DFT results

Calculations on monoclinic AlIn3GeO8 (Cm, No. 8) with r²SCAN+rVV10 yield a directionally averaged hole effective mass (harmonic mean) of 1.790 mₑ.
With r²SCAN0, we obtain for orthorhombic Ga5AlAs6 (C222, No. 21) a theoretical Eg^dir of 2.557 eV.
With r²SCAN+D3(BJ)+SOC, we obtain for Sb2Al2PAs3 (R3m) a theoretical band gap of 0.00 eV.
Calculations on monoclinic BaAgBSe3 (C2/m, No. 12) (6 GPa) with PBEsol (remark: without LO-TO splitting) yield a highest phonon wavenumber at q = 0 (without LO–TO splitting) of 748 cm⁻¹.
Calculations on Rb2PbCd2Te4 (C2/m) with r²SCAN yield a directionally averaged hole effective mass (harmonic mean) of 0.694 mₑ.
With SCAN, we obtain for rhombohedral Hf2TaCN (R3m, No. 160) a DOS within ~0.2 eV of EF of 0.201 states/eV per atom.
With HSE06+D3(BJ), we obtain for monoclinic ZrSn2S4Se2 (Cm, No. 8) a theoretical band gap of 1.04 eV.
With MACE-MPA-0 (machine-learned potential), we obtain for monoclinic Ti2MoC (C2/m, No. 12) an incompressibility of 175 GPa.